HSE06 (relaxed in HSE06) gives F_i in a-InGaZnO4 (site of a twofold-coordinated fluoride anion at charge -1, F–Ga and F–In distances of 1.88 and 2.39 Å respectively, Fermi energy at the conduction band edge, with respect to ½F2) (remark: a learned potential made the glass; not checked against measurements; one site in one model; includes a lasting rearrangement of the glass) a formation energy (charge -1) of -3.34 eV.
HSE06 on r²SCAN geometries predicts that In2O3:Lu (Ia-3, [Lu] = 9.5×10²⁰ cm⁻³, 3.12% of In sites) (neutral dopant in a periodic supercell, site coordinated by 6 O, undoped r2SCAN lattice parameters, site symmetry 2, without SOC) (remark: not checked against measurements) has a calculated band gap of the undoped host of 2.587 eV.
ωB97M-V//ωB97X-D3(BJ) gives gaseous La(OH) (name: hydroxolanthanum) (remark: not checked against measurements) an adiabatic ionization energy of 5.34 eV, a vertical electron affinity of 0.31 eV, an adiabatic electron affinity of 0.34 eV and an anion vertical detachment energy of 0.44 eV.
r²SCAN+rVV10 gives the etch step *Hf + *OH + HF(g) + HF(g) → *Hf-F + HF(g) + H2O(g) (HF turning OH into H2O, with a second HF as the proton's relay) on aminated monoclinic HfO2(001) with 3.8 nm⁻² of bridging NH2 and 3.8 nm⁻² of bridging OH (1.06 nm² supercell) (remark: not checked against measurements; no saddle was found; other bonds change too; the surface is metastable, as it has a lower form) an overall barrier (largest rise from any state to a later one, desorption included) of 1.97 eV.
PBE0-D3(BJ) gives the gas-phase reaction AlH2(OiPr) → AlH2 + OiPr (remark: not checked against measurements) a bond dissociation enthalpy at 298 K of 461.3 kJ/mol and a reaction entropy at 298 K and 1 bar of 163 J/(mol K).
r²SCAN+rVV10//rev-vdW-DF2 predicts that formation of cyclo[C(CHCH2)CHCHCHCH]* and H* from cyclo[C(CHCH3)CHCHCHCH]* on the Ru(10-11) facet (remark: not checked against measurements) has a reaction energy (each species adsorbed separately) of -0.50 eV.
PBE0-D3(BJ)//ωB97X-D3(BJ) gives the gas-phase dissociative electron attachment e⁻ + NiCl2(AsH3) → NiCl(AsH3)⁻ (rearranged) + Cl (remark: not checked against measurements) a thermochemical threshold energy at 0 K of 1.40 eV.
DD-r²SCAN predicts that a Bi-for-In substitution in bixbyite indium(III) oxide (In site with 6 O ligands, mean bond length 2.19 Å, net spin moment 0 μB when the charge is +2 and 1 μB when it is +1, metastable geometry at charge +2) (remark: from an extrapolated curve; such barriers missed their lab check, and real ones can be far lower) has a classical capture barrier from the configuration-coordinate curves (electron capture at charge +2) of 0.04 eV and a Marcus capture barrier (electron capture at charge +2) of 0.03 eV.